{"compound": "Y₃IrPtIn₃", "space_group": "P6̄, #174", "method": "DFT-r2SCAN", "reflectivity for light of wavelength 450 nm [%]": 50, "reflectivity for light of wavelength 550 nm [%]": 54, "reflectivity for light of wavelength 633 nm [%]": 56, "reflectivity for light of wavelength 650 nm [%]": 57}
{"compound": "La₂Ni₄AlGe₃", "space_group": "P4̄m2, #115", "method": "DFT-r2SCAN", "reflectivity for light of wavelength 450 nm [%]": 41, "reflectivity for light of wavelength 550 nm [%]": 46, "reflectivity for light of wavelength 633 nm [%]": 50, "reflectivity for light of wavelength 650 nm [%]": 51}
{"compound": "AgV2Br6", "space_group": "P-31m", "method": "r2SCAN+U+rVV10", "reflectivity for light of wavelength 450 nm [%]": 16, "reflectivity for light of wavelength 550 nm [%]": 15, "reflectivity for light of wavelength 633 nm [%]": 13, "reflectivity for light of wavelength 650 nm [%]": 13}
{"compound": "BaSrPtAg", "space_group": "Amm2, #38", "method": "DFT-r2SCAN", "reflectivity for light of wavelength 450 nm [%]": 44, "reflectivity for light of wavelength 550 nm [%]": 39, "reflectivity for light of wavelength 633 nm [%]": 41, "reflectivity for light of wavelength 650 nm [%]": 44}
{"compound": "BaZnSb₂", "space_group": "Pnma, #62", "method": "r2SCAN+rVV10", "reflectivity for light of wavelength 450 nm [%]": 46, "reflectivity for light of wavelength 550 nm [%]": 38, "reflectivity for light of wavelength 633 nm [%]": 42, "reflectivity for light of wavelength 650 nm [%]": 43}
{"compound": "Ca₄Ni₃Ga", "space_group": "Pmm2, #25", "method": "DFT-r2SCAN", "reflectivity for light of wavelength 450 nm [%]": 52, "reflectivity for light of wavelength 550 nm [%]": 53, "reflectivity for light of wavelength 633 nm [%]": 54, "reflectivity for light of wavelength 650 nm [%]": 54}
{"compound": "Tb2RhSi3", "space_group": "P63/mmc", "method": "DFT-r2SCAN", "reflectivity for light of wavelength 450 nm [%]": 45, "reflectivity for light of wavelength 550 nm [%]": 49, "reflectivity for light of wavelength 633 nm [%]": 51, "reflectivity for light of wavelength 650 nm [%]": 51}
{"compound": "Cu₁₀Sn₃", "space_group": "P6₃/m, #176", "method": "DFT-r2SCAN", "reflectivity for light of wavelength 450 nm [%]": 58, "reflectivity for light of wavelength 550 nm [%]": 62, "reflectivity for light of wavelength 633 nm [%]": 71, "reflectivity for light of wavelength 650 nm [%]": 71}
{"compound": "HoCoC₂", "space_group": "Amm2, #38", "method": "DFT-r2SCAN", "reflectivity for light of wavelength 450 nm [%]": 40, "reflectivity for light of wavelength 550 nm [%]": 33, "reflectivity for light of wavelength 633 nm [%]": 37, "reflectivity for light of wavelength 650 nm [%]": 39}
{"compound": "TaNbGe", "space_group": "Pnma, #62", "method": "DFT-r2SCAN", "reflectivity for light of wavelength 450 nm [%]": 50, "reflectivity for light of wavelength 550 nm [%]": 54, "reflectivity for light of wavelength 633 nm [%]": 55, "reflectivity for light of wavelength 650 nm [%]": 55}
{"compound": "Ag5Au", "space_group": "Cmmm", "method": "DFT-r2SCAN", "reflectivity for light of wavelength 450 nm [%]": 88, "reflectivity for light of wavelength 550 nm [%]": 95, "reflectivity for light of wavelength 633 nm [%]": 96, "reflectivity for light of wavelength 650 nm [%]": 96}
{"compound": "Mo₂Pd₃Pt₂", "space_group": "C2/m, #12", "method": "DFT-r2SCAN", "reflectivity for light of wavelength 450 nm [%]": 65, "reflectivity for light of wavelength 550 nm [%]": 66, "reflectivity for light of wavelength 633 nm [%]": 66, "reflectivity for light of wavelength 650 nm [%]": 67}
{"compound": "La₅CoZn₂", "space_group": "Pbam, #55", "method": "DFT-r2SCAN", "reflectivity for light of wavelength 450 nm [%]": 58, "reflectivity for light of wavelength 550 nm [%]": 60, "reflectivity for light of wavelength 633 nm [%]": 59, "reflectivity for light of wavelength 650 nm [%]": 60}
{"compound": "Co₂Ga", "space_group": "I4/mmm, #139", "method": "DFT-r2SCAN", "reflectivity for light of wavelength 450 nm [%]": 43, "reflectivity for light of wavelength 550 nm [%]": 52, "reflectivity for light of wavelength 633 nm [%]": 59, "reflectivity for light of wavelength 650 nm [%]": 58}
{"compound": "Sc₄Pt₅Cu", "space_group": "P4/mmm, #123", "method": "DFT-r2SCAN", "reflectivity for light of wavelength 450 nm [%]": 38, "reflectivity for light of wavelength 550 nm [%]": 44, "reflectivity for light of wavelength 633 nm [%]": 49, "reflectivity for light of wavelength 650 nm [%]": 51}
{"compound": "Pd₄Cu₃Ag", "space_group": "P4/mmm, #123", "method": "DFT-r2SCAN", "reflectivity for light of wavelength 450 nm [%]": 55, "reflectivity for light of wavelength 550 nm [%]": 59, "reflectivity for light of wavelength 633 nm [%]": 62, "reflectivity for light of wavelength 650 nm [%]": 62}